DFT results

Q: What does BEEF-vdW give for Pt$_{5}$NiAu$_{4}$ (P4/mmm, no. 123)?
A: The volume per atom is 16.5 Å^3/atom.

Task: estimate the HSE result for GeSc$_{2}$S$_{2}$Te$_{2}$ (Pmm2, no. 25).
Answer: calculated bandgap 0.29 eV